Simulation summary

Co$_{2}$RhNi$_{3}$Zn$_{6}$ intermetallic (Immm) by DFT-PBEsol => heat of formation -0.2 eV atom⁻¹
CaAgBi intermetallic (F-43m) by r2SCAN-L => heat of formation -0.6 eV atom⁻¹
Al2GaInN4 (Amm2) by DFT-PBEsol => heat of formation -0.9 eV atom⁻¹
Ga$_{2}$Te$_{3}$ (gallium telluride) (C2/m) by DFT (LDA) => heat of formation -0.2 eV atom⁻¹; vs expt.: Ga2Te3 (α, F-43m): formation enthalpy -239 kJ/mol
Cs2CdSe2 (Ibam) by DFT-HSE06 => heat of formation -1.1 eV atom⁻¹
Y3AlGeO8 (Cm) by r2SCAN+rVV10 => heat of formation -3.1 eV atom⁻¹
Sn2PbSi5 (Cm) by DFT (LDA) (remark: doubtful: it includes the strain energy of another functional's geometry) => heat of formation 0.2 eV atom⁻¹
SrLu$_{2}$Se$_{4}$ (strontium lutetium selenide) (Fd-3m) by DFT-r2SCAN => heat of formation -2.1 eV atom⁻¹
SrMg$_{2}$F$_{6}$ (strontium magnesium fluoride) (P-31m) by r2SCAN+D3(BJ) => heat of formation -4.0 eV atom⁻¹
Cd$_{2}$MnS$_{3}$ (cadmium manganese sulfide) (P6$_{3}$mc) by DFT-HSE06 (remark: not the ground state) => heat of formation -0.9 eV atom⁻¹
Ti$_{5}$Pd$_{3}$ intermetallic (P4/mmm) by DFT-PBEsol => heat of formation -0.5 eV atom⁻¹
YRh3Ga2 (P6/mmm) by DFT-HSE06 => heat of formation -1.0 eV atom⁻¹
KNaBaSn intermetallic (F-43m) by BLYP+D3(BJ) => heat of formation -0.5 eV atom⁻¹
LiAgP$_{2}$ (lithium silver phosphide) (C2/m) by DFT-PBEsol => heat of formation -0.2 eV atom⁻¹
BaWSe$_{4}$ (barium tungsten selenide) (I4$_{1}$/amd) by DFT-PBEsol => heat of formation -0.8 eV atom⁻¹
PbLaZnNbO6 (R3) by DFT-PBEsol => heat of formation -2.4 eV atom⁻¹
PbMg4S3Se2 (C2/m) by DFT-r2SCAN => heat of formation -1.4 eV atom⁻¹
Ba4Te3O (Pm-3m) by DFT-HSE06 (remark: doubtful: it includes the strain energy of another functional's geometry) => heat of formation -1.9 eV atom⁻¹
CaSc$_{3}$ intermetallic (P-6m2) by DFT-r2SCAN => heat of formation 0.1 eV atom⁻¹
Ir$_{3}$PtAl$_{4}$ intermetallic (Pmmm) by optB86b-vdW (remark: doubtful: it includes the strain energy of another functional's geometry) => heat of formation -0.9 eV atom⁻¹
ordered GaAs$_{0.4}$Sb$_{0.6}$ (R-3m) by DFT-PBEsol => heat of formation 0.0 eV atom⁻¹
Rb$_{3}$AgTe (rubidium silver telluride) (P6$_{3}$/m) by DFT-PBEsol => heat of formation -0.5 eV atom⁻¹
Zn$_{6}$InSn intermetallic (P-6m2) by MACE-MPA-0 (machine-learned potential) => heat of formation 0.1 eV atom⁻¹
TiMoPtCu intermetallic (Pmmm) by DFT-HSE06 (remark: doubtful: it includes the strain energy of another functional's geometry) => heat of formation -0.3 eV atom⁻¹